{"formula": "amorphous InGaZnO4 of low density (5.53 g/cm³)", "case": "In atom (bonded to 4 O; to 5 O without the defect; 2.49 Å from the defect) at an O vacancy (charge 0; the missing O was bonded to 4 In; nearest metals In at 2.0 Å, In at 2.1 Å, In at 2.5 Å, In at 2.5 Å and Ga at 3.5 Å)", "xc": "r²SCAN", "remark": "not checked against measurements; a learned potential made the glass; with the core hole its sign may differ", "initial-state In 1s core-level shift (CLS) from the mean In binding energy in the defect-free film [eV]": 0.41, "defect-induced initial-state shift in the In 1s binding energy of the same atom [eV]": 0.48}